SOGGA run on CoLaGe₂ in Cmcm, orthorhombic finished: density of states within about 0.2 eV of the Fermi level = 0.606 states/eV per atom
r²SCAN run on Ti₂TaSr₃O₉ in P3̄m1, trigonal, Sr_Ti⁰ defect, 45-atom cell finished: mean outward shift of the defect site's first shell of neighbours = 0.235 Å, largest shift of a host atom = 0.445 Å
r²SCAN run on (101)-oriented Ga₅PtRh₄ surface in P4/mmm, tetragonal, 8.6 Å film finished: mean distance to the nearest neighbour = 2.512 Å, distance between the film's outermost nuclei = 7.846 Å, shortest distance between two atoms = 2.427 Å
DFT-LDA run on (101̄1)-oriented Y₂Mg₄Ca₃ surface in P3̄m1, trigonal, 12.9 Å film finished: density of states within about 0.2 eV of the Fermi level = 1.227 states/eV per atom
r2SCAN+rVV10 run on Co₃Se₄O₁₀Cl₂ in C2/m, monoclinic finished: largest spin moment on one atom = 2.638 μB
MACE-MPA-0 (machine-learned potential) run on Pb2MgN6Ge6O6 in R-3 finished: energy of formation = -0.7 eV per atom
HSE run on SnTiScN in P6₃mc, hexagonal, v_Ti⁰ defect, 32-atom cell finished: density of states within about 0.4 eV of the Fermi level = 0.316 states/eV per atom
r²SCAN run on Tl₂LaRbBr₆ in R3, rhombohedral, Sr_Rb defect, 1 in 4 finished: calculated widest gap near the Fermi level = 4.198 eV, calculated gap between filled and empty levels = 0.000 eV
PET-OMat-S (machine-learned potential) run on (101)-oriented VTi₂Ge₂ surface in P4/mbm, tetragonal, 10.8 Å film finished: surface energy = 2.0 J/m²
rVV10 run on KAsF6 in R-3m, (11-20) surface, 15.0 Å film (remark: doubtful: it includes the strain energy of another functional's geometry) finished: surface energy = 0.2 J/m²
r²SCAN run on Al₄GaIn₃N₈ in Pm, monoclinic finished: lattice constant a = 7.767 Å, lattice constant b = 3.255 Å, lattice constant c = 7.807 Å
HSEsol run on (112̄0)-oriented Nb₂Ta₆Ti surface in P3̄m1, trigonal, 9.2 Å film finished: work function = 5.0 eV
GGA-PBEsol run on α-PbO₂, Fe_Pb defect, 1 in 8 (remark: doubtful: the moment doesn't fit the electron count, so bands are partly filled on this k-mesh) finished: net spin moment of the cell = 2.495 μB, largest spin moment on one atom = 1.874 μB
r²SCAN run on (110)-oriented PdPtHfMg surface in F4̄3m, cubic, 6.8 Å film finished: density of states within about 0.2 eV of the Fermi level = 0.606 states/eV per atom
GGA-PBEsol run on Ti₃Sc, (001)-oriented film, about 9 Å thick ({0001} on the underlying hexagonal axes) finished: work function = 4.1 eV
TM run on CuSrAs, (112̄0)-oriented film, about 8 Å thick (on the ordered crystal's own axes), with P for the outermost As finished: calculated band gap = 0.3 eV
r2SCAN+SOC run on (110)-oriented Pt₂ScY surface in Fm3̄m, cubic, 4.8 Å film finished: work function = 3.1 eV
GGA-PBEsol run on IrO₃ in R3̄c, rhombohedral finished: density of states within about 0.4 eV of the Fermi level = 0.542 states/eV per atom
r²SCAN run on Sn₅Si₇ in Pmm2, orthorhombic, v_Si⁰ defect (site 4 of 7), 24-atom cell finished: mean outward shift of the defect site's first shell of neighbours = -0.239 Å, largest shift of a host atom = 0.336 Å
r2SCAN+rVV10 run on InKS in Cmcm, orthorhombic finished: volume = 29 Å³ per atom
HSE run on (112̄0)-oriented Ni₂PdCo₃ surface in P3m1, trigonal, 7.6 Å film (remark: doubtful: it includes the strain energy of another functional's geometry) finished: surface energy = 1.2 J/m²
HSE run on ordered CaSe₀.₅Te₀.₅ in P4/mmm, tetragonal finished: calculated widest gap near the Fermi level = 2.591 eV, calculated gap between filled and empty levels = 2.591 eV
r2SCAN+D3(BJ) run on NbSe₂IBr in P1̄, triclinic finished: lattice constant a = 6.782 Å, lattice constant b = 6.936 Å, lattice constant c = 7.715 Å, density = 5.421 g/cm³, mean distance to the nearest neighbour = 2.584 Å, mean spacing of the layers = 6.807 Å
GGA-PBEsol run on CuAg₅ in P4/mmm, tetragonal, Agᵢ⁰ defect, 24-atom cell, Cu-rich finished: defect formation energy = 2.3 eV